Simulation summary

[ωB97X-D3(BJ)] protolytic ligand substitution of Ta(CH3)3Cl2(g) with CH3C(O)OH(g) that produces Ta(CH3C(O)O)(CH3)2Cl2(g) and releases CH4(g): Ta-C distance (reacting bond in the first reactant) = 2.14 Å, Ta-C Mayer bond order (reacting bond in the first reactant) = 1.10, Hirshfeld charge on the Ta in the first reactant = 0.68 e, H-O distance (reacting bond in the second reactant) = 0.97 Å, H-O Mayer bond order (reacting bond in the second reactant) = 0.95
[ωB97X-D3(BJ)] gas-phase silylation TaH3Cp2 + SiH4 → TaH3(SiH3)Cp + CpH: Ta-C distance (reacting bond in the first reactant) = 2.38 Å, Ta-C Mayer bond order (reacting bond in the first reactant) = 2.00, Hirshfeld charge on the Ta in the first reactant = 0.25 e, H-Si distance (reacting bond in the second reactant) = 1.48 Å, H-Si Mayer bond order (reacting bond in the second reactant) = 0.96